DFT results

Crystal & Space group & Case & Theory & Energy of formation [eV] \\
\hline
AuNi3C & Pm-3m & neutral Ni_Au center, 35-atom supercell, referenced to the pure elements & r2SCAN & 0.42 \\